[r2SCAN] MgGa2TeO6 (space group C2/c): rms displacement along one axis at 0 K (Mg) = 0.052 Å, rms displacement along one axis at 0 K (Ga) = 0.037 Å, rms displacement along one axis at 0 K (Te) = 0.032 Å, rms displacement along one axis at 0 K (O) = 0.056 Å
[r²SCAN+U] orthorhombic CrSnO(BO3) (space group Pnma, orthorhombic): rms displacement along one axis at 0 K (Cr) = 0.036 Å, rms displacement along one axis at 0 K (Sn) = 0.036 Å, rms displacement along one axis at 0 K (B) = 0.051 Å, rms displacement along one axis at 0 K (O) = 0.054 Å
[r2SCAN] orthorhombic CdSO4 (space group Cmcm, orthorhombic): rms displacement along one axis at 0 K (Cd) = 0.042 Å, rms displacement along one axis at 0 K (S) = 0.043 Å, rms displacement along one axis at 0 K (O) = 0.064 Å
[r²SCAN+U] tetragonal CrNb2O6 (chromium niobium oxide) (space group P42/mnm, tetragonal): rms displacement along one axis at 0 K (Cr) = 0.036 Å, rms displacement along one axis at 0 K (Nb) = 0.034 Å, rms displacement along one axis at 0 K (O) = 0.054 Å
[r2SCAN] tetragonal RhSn2 intermetallic (space group I4/mcm, tetragonal): rms displacement along one axis at 0 K (Rh) = 0.040 Å, rms displacement along one axis at 0 K (Sn) = 0.037 Å
[r2SCAN] orthorhombic KSi2N3 (space group Cmc21, orthorhombic): rms displacement along one axis at 0 K (K) = 0.047 Å, rms displacement along one axis at 0 K (Si) = 0.038 Å, rms displacement along one axis at 0 K (N) = 0.050 Å
[r²SCAN+rVV10] K3AcBi2S6 (space group C2/m): rms displacement along one axis at 0 K (K) = 0.062 Å, rms displacement along one axis at 0 K (Bi) = 0.037 Å, rms displacement along one axis at 0 K (Ac) = 0.034 Å, rms displacement along one axis at 0 K (S) = 0.056 Å
[r2SCAN] tetragonal Cu2Te2O5Br2 (space group P-4, tetragonal): rms displacement along one axis at 0 K (Cu) = 0.045 Å, rms displacement along one axis at 0 K (Te) = 0.037 Å, rms displacement along one axis at 0 K (Br) = 0.055 Å, rms displacement along one axis at 0 K (O) = 0.062 Å
[r²SCAN+U] monoclinic VSiO3 (space group C2/c, monoclinic): rms displacement along one axis at 0 K (V) = 0.039 Å, rms displacement along one axis at 0 K (Si) = 0.039 Å, rms displacement along one axis at 0 K (O) = 0.052 Å
[r²SCAN+rVV10] orthorhombic CsAuS (cesium gold sulfide) (space group Cmcm, orthorhombic): rms displacement along one axis at 0 K (Cs) = 0.051 Å, rms displacement along one axis at 0 K (Au) = 0.043 Å, rms displacement along one axis at 0 K (S) = 0.060 Å
[r²SCAN+rVV10] tetragonal BaSe2S (space group P-421m, tetragonal): rms displacement along one axis at 0 K (Ba) = 0.043 Å, rms displacement along one axis at 0 K (Se) = 0.047 Å, rms displacement along one axis at 0 K (S) = 0.058 Å
[r2SCAN] tetragonal Cd2OTe (space group I-42d, tetragonal): rms displacement along one axis at 0 K (Cd) = 0.046 Å, rms displacement along one axis at 0 K (O) = 0.059 Å, rms displacement along one axis at 0 K (Te) = 0.042 Å
[r²SCAN+rVV10] monoclinic Cs2RbPaSe4 (cesium rubidium protactinium selenide) (space group P2/m, monoclinic): rms displacement along one axis at 0 K (Cs) = 0.058 Å, rms displacement along one axis at 0 K (Rb) = 0.051 Å, rms displacement along one axis at 0 K (Pa) = 0.032 Å, rms displacement along one axis at 0 K (Se) = 0.047 Å
[r2SCAN] tetragonal Ag4SiO4 (space group P42/n, tetragonal): rms displacement along one axis at 0 K (Ag) = 0.048 Å, rms displacement along one axis at 0 K (Si) = 0.045 Å, rms displacement along one axis at 0 K (O) = 0.060 Å
[r2SCAN] rhombohedral Ag2TiI6O18 (space group R-3, rhombohedral): rms displacement along one axis at 0 K (Ag) = 0.058 Å, rms displacement along one axis at 0 K (Ti) = 0.044 Å, rms displacement along one axis at 0 K (I) = 0.037 Å, rms displacement along one axis at 0 K (O) = 0.065 Å
[r2SCAN] monoclinic SmMoO4F (space group P21/c, monoclinic): rms displacement along one axis at 0 K (Sm) = 0.033 Å, rms displacement along one axis at 0 K (Mo) = 0.035 Å, rms displacement along one axis at 0 K (O) = 0.063 Å, rms displacement along one axis at 0 K (F) = 0.065 Å